Crystal, Space group, Theory, Result
monoclinic Hf3Cu2Tl2Se8, C2/m, r²SCAN+rVV10, bulk modulus K 39 GPa
Mg2IrGe, P63/mmc, r2SCAN, shear modulus 65 GPa; Young modulus 163 GPa